Calculated properties

According to HSE06+D3(BJ)//r2SCAN+rVV10, 2-atom copper cluster on the (110) surface of silicon, each top Si atom capped by one H (lowest form found, unreacted with the surface) (remark: the same calculation in r2SCAN+rVV10 missed its lab check; rests on an intact structure that is metastable against reacting with the surface) has an E<sub>b</sub>/n relative to isolated adatoms (positive = attractive) of 0.34 eV, an energy to remove one atom from the cluster as an isolated adatom of 0.69 eV and an E<sub>bind</sub> per atom, free-atom reference (positive = stable) of 1.63 eV.
According to r2SCAN+rVV10, a 5-atom Sb cluster on α-cristobalite SiO2(101) with 4.9 F per nm² (lowest form found, unreacted with the surface) (remark: this method missed its lab check) has an E<sub>b</sub>/n relative to isolated adatoms (positive = attractive) of 2.06 eV, an energy to remove one atom from the cluster as an isolated adatom of 1.50 eV, an E<sub>bind</sub> per atom, free-atom reference (positive = stable) of 2.22 eV and a dissociation energy into adsorbed 3-atom and 2-atom clusters of 2.46 eV.
At the DFT-PBEsol level, a 2-atom Cu cluster on bare TiN(111), ending in Ti (lowest form found, unreacted with the surface) (remark: the same calculation in r2SCAN+rVV10 missed its lab check; the program warned about an electronic state; the slab's magnetism may be an artefact) shows an E<sub>b</sub>/n relative to isolated adatoms (positive = attractive) of 0.11 eV, an energy to remove one atom from the cluster as an isolated adatom of 0.23 eV, a formation energy per atom relative to the bulk metal of 0.12 eV and an E<sub>bind</sub> per atom, free-atom reference (positive = stable) of 3.96 eV.
At the rev-vdW-DF2 level, a cluster of 3 Ag atoms on a MoS<sub>2</sub> monolayer (lowest form found, unreacted with the surface) (remark: the same calculation in r2SCAN+rVV10 missed its lab check) shows an E<sub>b</sub>/n relative to isolated adatoms (positive = attractive) of 0.69 eV, an energy to remove one atom from the cluster as an isolated adatom of 1.02 eV, a formation energy per atom relative to the bulk metal of 1.37 eV and an E<sub>bind</sub> per atom, free-atom reference (positive = stable) of 1.40 eV.
At the r2SCAN+rVV10 level, a 6-atom W cluster on single-layer hexagonal BN (lowest form found, unreacted with the surface) (remark: this method missed its lab check) shows an E<sub>b</sub>/n relative to isolated adatoms (positive = attractive) of 4.18 eV, an energy to remove one atom from the cluster as an isolated adatom of 5.79 eV, a formation energy per atom relative to the bulk metal of 3.83 eV, an E<sub>bind</sub> per atom, free-atom reference (positive = stable) of 4.52 eV, a dissociation energy into adsorbed 4-atom and 2-atom clusters of 7.83 eV and a dissociation energy into adsorbed 3-atom and 3-atom clusters of 7.35 eV.
According to RPBE, Al cluster with 3 atoms on Rh(111) (lowest form found, unreacted with the surface) (remark: the same calculation in r2SCAN+rVV10 missed its lab check) has an E<sub>b</sub>/n relative to isolated adatoms (positive = attractive) of 0.16 eV, an energy to remove one atom from the cluster as an isolated adatom of 0.39 eV, a formation energy per atom relative to the bulk metal of -0.96 eV and an E<sub>bind</sub> per atom, free-atom reference (positive = stable) of 4.11 eV.
At the DFT-PBEsol level, a 4-atom Pt cluster on bare monoclinic HfO2(-111) (lowest form found, unreacted with the surface) (remark: the same calculation in r2SCAN+rVV10 missed its lab check; rests on an intact structure that is metastable against reacting with the surface; a cluster changed between flat and heaped in this method) shows an E<sub>b</sub>/n relative to isolated adatoms (positive = attractive) of 1.31 eV and an energy to remove one atom from the cluster as an isolated adatom of 1.93 eV.
At the RPBE level, Sb cluster with 3 atoms on Ru(0001) (lowest form found, unreacted with the surface) (remark: the same calculation in r2SCAN+rVV10 missed its lab check) shows an E<sub>b</sub>/n relative to isolated adatoms (positive = attractive) of 0.03 eV, an energy to remove one atom from the cluster as an isolated adatom of 0.06 eV and an E<sub>bind</sub> per atom, free-atom reference (positive = stable) of 3.96 eV.
At the RPBE level, Sn cluster with 4 atoms on Cu(100) (lowest form found, unreacted with the surface) (remark: the same calculation in r2SCAN+rVV10 missed its lab check) shows an E<sub>b</sub>/n relative to isolated adatoms (positive = attractive) of 0.15 eV, an energy to remove one atom from the cluster as an isolated adatom of 0.26 eV, an E<sub>bind</sub> per atom, free-atom reference (positive = stable) of 3.32 eV and a dissociation energy into adsorbed 2-atom and 2-atom clusters of 0.35 eV.
At the RPBE level, Pt cluster with 5 atoms on Ta(110) (lowest form found, unreacted with the surface) (remark: the same calculation in r2SCAN+rVV10 missed its lab check) shows an E<sub>b</sub>/n relative to isolated adatoms (positive = attractive) of -0.09 eV, an energy to remove one atom from the cluster as an isolated adatom of -0.07 eV, a formation energy per atom relative to the bulk metal of -1.61 eV, an E<sub>bind</sub> per atom, free-atom reference (positive = stable) of 6.44 eV and a dissociation energy into adsorbed 3-atom and 2-atom clusters of 0.06 eV.
At the rev-vdW-DF2 level, the α-Al<sub>2</sub>O<sub>3</sub>(0001)-supported In_2 cluster (bare support) (lowest form found, unreacted with the surface) (remark: the same calculation in r2SCAN+rVV10 missed its lab check) shows an E<sub>b</sub>/n relative to isolated adatoms (positive = attractive) of 0.35 eV, an energy to remove one atom from the cluster as an isolated adatom of 0.71 eV and an E<sub>bind</sub> per atom, free-atom reference (positive = stable) of 1.94 eV.
At the DFT-PBEsol level, Ru 2-atom cluster on dimerized Ge(100)-(2×1) carrying a single H on every dimer atom (lowest form found, including any reaction with the surface) (remark: the same calculation in r2SCAN+rVV10 missed its lab check; may include a change of the surface itself; it reacts with the surface, and a lower structure may well be missing) shows an E<sub>b</sub>/n relative to isolated adatoms (positive = attractive) of 0.17 eV, a formation energy per atom relative to the bulk metal of 1.97 eV and an E<sub>bind</sub> per atom, free-atom reference (positive = stable) of 5.80 eV.